[HSE06 on r2SCAN geometries] a-InGaZnO4 obtained at a quenching rate of 3 K ps⁻¹, Zn atom (bonded to 5 O; to 4 O without the defect; 3.97 Å from the defect) at an O vacancy holding one H (charge +1; as H on metal; the missing O was bonded to 1 In, 1 Ga and 2 Zn; nearest metals Zn at 1.7 Å, Zn at 1.8 Å, Ga at 2.1 Å, In at 3.0 Å and Zn at 3.2 Å) (remark: such values missed their lab check; a learned potential made the glass; includes a lasting rearrangement of the glass): C_Q(⁶⁷Zn) = -24.4 MHz